DFT results

* Ga3Mg (Pm-3m): r²SCAN cell volume per atom 17.7 Å³ per atom